DFT (PBEsol) gives NiAs-type MgTe (P6_3/mmc) ((0001) in-plane biaxial strain of +1.5%) (remark: without LO-TO splitting) a top zone-centre optical mode of 303 cm^-1.
r2SCAN meta-GGA predicts that BaCaTe2 (R-3m) has an E_form of -2.00 eV per atom.
r2SCAN meta-GGA predicts that Ti5W4 (P-3m1) (on the lattice of V5W4) has a ρab (phonon-limited, 300 K) of 73.76 μΩ·cm, a phonon-limited resistivity along the c axis at 300 K of 48.93 μΩ·cm, a λ of 1.436 and an electronic MFP λe (T = 300 K) of 1.538 nm.
CHGNet 0.3.0 (machine-learned potential) gives Pb2MgSnSe4 (P2/m) (+1.5% [010] uniaxial strain) a cell volume per atom of 27.2 Å³ per atom.
DFT (PBEsol) gives Pb3CaTe4 (Cmmm) a G_VRH of 24.52 GPa, a Hill Young's modulus EH of 61.99 GPa, a Poisson's ratio νH in the Hill approximation of 0.264, a longitudinal sound velocity vl (polycrystalline) of 3.223 km/s and a speed of sound (shear waves, polycrystal) of 1.825 km/s.
HSE06 hybrid DFT gives TaV3In2C2 (P3m1) a computed E_gap of 0.00 eV.
DFT (PBEsol) gives CdHg2TeSSe (P21) a speed of sound (shear waves, polycrystal) of 1.413 km/s and a Debye temperature derived from elastic moduli of 154.2 K.
r2SCAN meta-GGA predicts that Nb6C2ON3 (Cm) ((001) in-plane biaxial strain of +2.4%) has a computed E_gap of 0.00 eV.
r2SCAN meta-GGA gives Ba3PtO4 (I4/mmm) (remark: doubtful) an average electron effective mass of 0.52 m₀.
optB86b-vdW gives ordered In0.5Ga1.5PBi (Amm2) a computed E_gap of 0.00 eV.
DFT (PBEsol) predicts that YB2C2 (I4/mcm) (remark: without LO-TO splitting) has a top zone-centre optical mode of 1352 cm^-1.
DFT (PBEsol) predicts that MoMnIrNi (Pmmm) (remark: doubtful) has a Poisson's ratio νH in the Hill approximation of 0.267, a longitudinal sound velocity vl (polycrystalline) of 5.913 km/s, a speed of sound (shear waves, polycrystal) of 3.333 km/s and a Debye temperature derived from elastic moduli of 473.4 K.